First-principles data

r²SCAN+rVV10 predicts that an unsupported (101) nanosheet comprising 6 cationic layers of t-ZrO₂ (P42/nmc) (clean film indexed on a 3.6 × 3.6 × 5.2 Å cell, 1 Hf_Zr per 45 Å² surface supercell, dopants in the outer cation layer) (remark: this method missed its lab check) has a segregation energy from the film's middle (negative if favorable) of 0.112 eV per Hf.